{"formula": "ordered InAs0.75Sb0.25", "sg": "I-42m", "case": "neutral As on the Sb site (As(Sb)), 32-atom host supercell, chemical potentials taken from the elemental phases", "xc": "HSE", "remark": "doubtful: it includes the strain energy of another functional's geometry", "defect formation energy [eV]": -0.28}
{"formula": "Hf3Zr2CN4", "sg": "C2/m", "case": "neutral C-on-N antisite (next to 6 Hf), 30-atom cell, from the pure elements", "xc": "HSE", "remark": "doubtful: it includes the strain energy of another functional's geometry", "defect formation energy [eV]": 0.93}
{"formula": "Sc4ZrAg3", "sg": "P4/mmm", "case": "neutral Zr vacancy, 32-atom cell, from the pure elements", "xc": "GGA-PBEsol", "defect formation energy [eV]": 2.55}
{"formula": "F6SrTi", "sg": "Fm-3m", "case": "(110)-oriented surface, t_film = 9.1 Å", "xc": "GGA-PBEsol", "E_vac − E_CBM [eV]": 4.81}